Simulation summary

One Ar atom in Si₂N₂O (amorphous) was studied in rev-vdW-DF2 on r²SCAN+rVV10 geometries (remark: not checked against measurements; a learned potential made the glass; in some cells counted from a lower form of the glass), where its solution energy at the lowest site (from the free gas, negative if bound, median over 5 cells) equals 0.35 eV.
Within PBE0-D3(BJ) on r²SCAN+rVV10 geometries, one triplet O2 molecule in hydrogenated amorphous silicon carbide (SiC:H) with 42% H (modelled as Si40C44H60) (remark: not checked against measurements; the glass is a bond-switching model; the search can miss sites where the gas takes an electron or reacts) is found to have a solution energy at the lowest site (from the free gas, negative if bound, median over 5 cells) of -0.01 eV.
Within r²SCAN+rVV10, one H2 molecule in a-SiO₂ after densification (remark: not checked against measurements; the glass is a bond-switching model) is found to have a solution energy at the lowest site (from the free gas, negative if bound, median over 5 cells) of -0.10 eV and a solution energy at the lowest site with zero-point energy (from the free gas, negative if bound, median over 5 cells) of -0.01 eV.
One Xe atom in fluorosilicate glass (SiOF) with 7% F (modelled as Si36F8O68) was studied in r²SCAN on r²SCAN+rVV10 geometries (remark: not checked against measurements; the glass is a bond-switching model), where its solution energy at the lowest site (from the free gas, negative if bound, median over 5 cells) equals 0.06 eV.
Within rev-vdW-DF2 on r²SCAN+rVV10 geometries, one HCl molecule in H-free amorphous silicon oxycarbide with 9 at.% C (Si₄₂C₁₀O₆₄ model) (remark: not checked against measurements; the glass is a bond-switching model; for the intact gas, which may also react with the glass) is found to have a solution energy at the lowest site (from the free gas, negative if bound, median over 5 cells) of -0.48 eV.
One He atom in amorphous Si3N4 was studied in PBE0-D3(BJ) on r²SCAN+rVV10 geometries (remark: not checked against measurements; a learned potential made the glass), where its solution energy at the lowest site (from the free gas, negative if bound, median over 5 cells) equals 0.10 eV.
Within PBE0-D3(BJ) on r²SCAN+rVV10 geometries, one NH3 molecule in phosphosilicate glass with one P to eight Si (modelled as Si32P4O74) (remark: not checked against measurements; the glass is a bond-switching model) is found to have a solution energy at the lowest site (from the free gas, negative if bound, median over 5 cells) of -0.73 eV.
One NH3 molecule in BPSG oxide with atomic ratios B/Si = 3/14 and P/Si = 2/14 (simulation cell Si₂₈B₆P₄O₇₅) was studied in r²SCAN on r²SCAN+rVV10 geometries (remark: not checked against measurements; the glass is a bond-switching model; in some cells a structure isn't fully relaxed), where its solution energy at the lowest site (from the free gas, negative if bound, median over 5 cells) equals -0.75 eV.
Within rev-vdW-DF2 on r²SCAN+rVV10 geometries, one triplet O2 molecule in amorphous SiBCN network in which 8% of the atoms are hydrogen (simulation cell Si₂₈B₂₄N₅₄C₈H₁₀) (remark: not checked against measurements; the glass is a bond-switching model; the search can miss sites where the gas takes an electron or reacts; in some cells counted from a lower form of the glass, or another electronic state may be lower, or a lower site may be missing) is found to have a solution energy at the lowest site (from the free gas, negative if bound, median over 5 cells) of -0.34 eV.
Within PBE0-D3(BJ) on r²SCAN+rVV10 geometries, one He atom in Ga₂O₃ (amorphous) (remark: not checked against measurements; a learned potential made the glass) is found to have a solution energy at the lowest site (from the free gas, negative if bound, median over 5 cells) of 0.11 eV.
Within PBE0-D3(BJ) on r²SCAN+rVV10 geometries, one He atom in organosilicate glass (SiCOH) with CH3/Si = 2/3 (Si₂₇C₁₈O₄₅H₅₄ model) (remark: not checked against measurements; the glass is a bond-switching model) is found to have a solution energy at the lowest site (from the free gas, negative if bound, median over 5 cells) of -0.05 eV.
One Ar atom in AlN (amorphous) was studied in r²SCAN on r²SCAN+rVV10 geometries (remark: not checked against measurements; a learned potential made the glass; in some cells counted from a lower form of the glass), where its solution energy at the lowest site (from the free gas, negative if bound, median over 5 cells) equals 3.03 eV.
Within rev-vdW-DF2 on r²SCAN+rVV10 geometries, one Ar atom in organosilicate glass (SiCOH) with 25% of the bridging O atoms replaced by CH₂ (Si₃₂C₁₆O₄₈H₃₂ supercell) (remark: not checked against measurements; the glass is a bond-switching model) is found to have a solution energy at the lowest site (from the free gas, negative if bound, median over 5 cells) of -0.23 eV.
One H2O molecule in hydrogenated a-SiCN containing 21 atom % H (Si₄₆N₃₂C₂₆H₂₈ supercell) was studied in rev-vdW-DF2 on r²SCAN+rVV10 geometries (remark: not checked against measurements; the glass is a bond-switching model; for the intact gas, which may also react with the glass), where its solution energy at the lowest site (from the free gas, negative if bound, median over 5 cells) equals -0.72 eV.
Within r²SCAN on r²SCAN+rVV10 geometries, one H2 molecule in InGaZnO₄ (amorphous) (remark: not checked against measurements; a learned potential made the glass; for the intact gas, which may also react with the glass; in some cells the energy may include a settling of the glass) is found to have a solution energy at the lowest site (from the free gas, negative if bound, median over 5 cells) of 0.32 eV.
One He atom in Al₂SiO₅ (amorphous) was studied in PBE0-D3(BJ) on r²SCAN+rVV10 geometries (remark: not checked against measurements; a learned potential made the glass; in some cells counted from a lower form of the glass), where its solution energy at the lowest site (from the free gas, negative if bound, median over 5 cells) equals 0.02 eV.
One Kr atom in amorphous ZrO2 was studied in r²SCAN on r²SCAN+rVV10 geometries (remark: not checked against measurements; a learned potential made the glass), where its solution energy at the lowest site (from the free gas, negative if bound, median over 5 cells) equals 2.34 eV.
Within r²SCAN+rVV10, one HF molecule in Si₄O₅N₂ (amorphous) (remark: not checked against measurements; a learned potential made the glass; for the intact gas, which may also react with the glass) is found to have a solution energy at the lowest site (from the free gas, negative if bound, median over 5 cells) of -0.59 eV and a solution energy at the lowest site with zero-point energy (from the free gas, negative if bound, median over 5 cells) of -0.52 eV.
One CO2 molecule in organosilicate glass (SiCOH) with CH3/Si = 1 (Si₂₂C₂₂O₃₃H₆₆ model) was studied in r²SCAN+rVV10 (remark: not checked against measurements; the glass is a bond-switching model), where its solution energy at the lowest site (from the free gas, negative if bound, median over 5 cells) equals -0.40 eV and its solution energy at the lowest site with zero-point energy (from the free gas, negative if bound, median over 5 cells) equals -0.37 eV.
Within rev-vdW-DF2 on r²SCAN+rVV10 geometries, one Cl2 molecule in organosilicate glass (SiCOH) with one methyl group to three Si (modelled as Si30C10O55H30) (remark: not checked against measurements; the glass is a bond-switching model) is found to have a solution energy at the lowest site (from the free gas, negative if bound, median over 5 cells) of -0.50 eV.
Within r²SCAN on r²SCAN+rVV10 geometries, one N2 molecule in HfSiO₄ (amorphous) (remark: not checked against measurements; a learned potential made the glass) is found to have a solution energy at the lowest site (from the free gas, negative if bound, median over 5 cells) of -0.04 eV.
Within PBE0-D3(BJ) on r²SCAN+rVV10 geometries, one Kr atom in amorphous SiOCN network in which 11% of the atoms are hydrogen (simulation cell Si₄₀O₄₀N₁₈C₁₀H₁₄) (remark: not checked against measurements; the glass is a bond-switching model) is found to have a solution energy at the lowest site (from the free gas, negative if bound, median over 5 cells) of -0.35 eV.
Within PBE0-D3(BJ) on r²SCAN+rVV10 geometries, one H2O molecule in amorphous Si₄₀O₇₀ cell representing SiOₓ at x = 1.75 (remark: not checked against measurements; the glass is a bond-switching model) is found to have a solution energy at the lowest site (from the free gas, negative if bound, median over 5 cells) of -0.52 eV.
One H2O molecule in Ta₂O₅ (amorphous) was studied in PBE0-D3(BJ) on r²SCAN+rVV10 geometries (remark: not checked against measurements; a learned potential made the glass; for the intact gas, which may also react with the glass), where its solution energy at the lowest site (from the free gas, negative if bound, median over 5 cells) equals -0.90 eV.